## Mg2Pd4In3(11-20) slab (P-3m1, #164), thickness t = 4.5 Å
DFT-PBEsol results
γ_surf: 1.00 J m-2

## CaAuAl (P4/nmm), (100) surface, 19.3 Å film
HSEsol results
remark: doubtful: it includes the strain energy of another functional's geometry
γ_surf: 1.03 J m-2

## Co4Pd3 (Immm), (010) surface, 8.8 Å film
DFT-r2SCAN results
remark: doubtful: it includes the strain energy of another functional's geometry
γ_surf: 1.99 J m-2

## Ga3AlBAs5(010) slab (Cm, #8), thickness t = 5.8 Å
DFT-HSE06 results
γ_surf: 0.74 J m-2

## In8Se(110) slab (I4/mmm, #139), thickness t = 16.0 Å
DFT-HSE06 results
remark: doubtful: it includes the strain energy of another functional's geometry
γ_surf: 0.27 J m-2

## Sc2RuPd(110) slab (P4/mmm, #123), thickness t = 9.1 Å
PET-MAD-S 1.6 (machine-learned potential) results
γ_surf: 1.84 J m-2

## Hf2MoRu (P4/mmm), (110) surface, 6.8 Å film
mBEEF results
remark: doubtful: it includes the strain energy of another functional's geometry
γ_surf: 2.43 J m-2

## La3AuZn2 (P4/mmm), (110) surface, 10.5 Å film
DFT (LDA) results
remark: doubtful: it includes the strain energy of another functional's geometry
γ_surf: 0.95 J m-2

## LiZnPO4 (I-4), (100) surface, 7.1 Å film
vdW-DF3-opt1 results
remark: doubtful: it includes the strain energy of another functional's geometry
γ_surf: 0.78 J m-2

## ordered LaP0.5As0.5(110) slab (P4/mmm, #123), thickness t = 9.1 Å
DFT-PBEsol results
γ_surf: 0.67 J m-2

## Au4Ag5(110) slab (I4/mmm, #139), thickness t = 18.3 Å
DFT-PBEsol results
γ_surf: 1.09 J m-2

## Nb2MnPd(110) slab (P4/mmm, #123), thickness t = 8.1 Å
PET-OMat-S (machine-learned potential) results
γ_surf: 1.90 J m-2